{"formula": "CaZnGa3", "sg": "No. 107", "case": "(100)-oriented surface, thickness t = 8.3 Å", "xc": "r2SCAN", "density of states within about 0.2 eV of the Fermi level [states/eV per atom]": 0.414}